Simulation summary

## B2NP in R3m, rhombohedral, (11-20) face, film thickness 5.8 Å
PBEsol results
average nearest-neighbor distance: 1.573 angstrom
geometric slab thickness excluding atomic radii: 5.457 angstrom
shortest interatomic distance d_min: 1.433 angstrom

## V3TiO8 in Immm, orthorhombic, (0 0 1) face, film thickness 9.8 Å
HSE06 results
computed VBM–CBM gap: 0.00 eV